Simulation summary

bare Cu(111), Br atom (bonded to B, and to Cu of the surface; one of 3 alike) of intact adsorbed BBr3, coverage 1.14 per nm² by PBEsol ΔSCF on r2SCAN+rVV10 geometries (remark: its lab check passed, but had no case like this; at best metastable, as a reacted form is lower) -> Br 3d5/2 core-level binding energy relative to E_F (calibrated against one experimental peak) 69.37 eV
amorphous Al2O3 surface with OH at an areal density of 7.2 nm⁻², Br atom (no bond to the surface; accepting 3 H bonds from O) of reacted HBr (split into Br (with no bond to the surface) and H (on O)), coverage 0.90 per nm² by PBEsol ΔSCF on r2SCAN+rVV10 geometries (remark: its lab check passed, but had no case like this; one small patch, and a learned potential made the glass; the surface is metastable, as it has a lower form; other products may be lower) -> Br 3d5/2 XPS peak position on a binding-energy scale zeroed at the adsorbate-free surface's vacuum level and calibrated with one measured line 73.57 eV
β-Si3N4(0001) slab terminated by 6.0 NH2 and 6.0 NH per square nanometer of surface, Br atom (no bond to the surface; accepting 4 H bonds from N) of reacted HBr (split into Br (with no bond to the surface) and H (on N)), coverage 0.67 per nm² by PBEsol ΔSCF on r2SCAN+rVV10 geometries (remark: its lab check passed, but had no case like this; other products may be lower) -> Br 3d5/2 XPS peak position on a binding-energy scale zeroed at the adsorbate-free surface's vacuum level and calibrated with one measured line 71.32 eV
uncovered (110) face of tungsten, Br atom (bonded to 3 W of the surface) of reacted HBr (split into Br (on W) and H (on W)), coverage 0.88 per nm² by r2SCAN ΔSCF on r2SCAN+rVV10 geometries (remark: its lab check passed, but had no case like this; other products may be lower) -> Br 3d5/2 core-level binding energy relative to E_F (calibrated against one experimental peak) 69.86 eV
(0001) face of ruthenium with 25% of its hcp hollows filled by oxygen in a 2×2 superstructure, Br atom (bonded to 3 Ru of the surface) of reacted HBr (split into Br (on Ru) and H (on Ru)), coverage 0.99 per nm² by PBEsol ΔSCF on r2SCAN+rVV10 geometries (remark: other products may be lower) -> Br 3d5/2 core-level binding energy relative to E_F (calibrated against one experimental peak) 69.21 eV
clean RuAl(110), Br atom (bonded to 2 Ru of the surface) of reacted TiBr4 (split into Br3Ti (on Al and Ru) and Br (on Ru)), coverage 1.00 per nm² by PBEsol ΔSCF on r2SCAN+rVV10 geometries (remark: its lab check passed, but had no case like this; other products may be lower) -> Br 3d5/2 core-level binding energy relative to E_F (calibrated against one experimental peak) 69.03 eV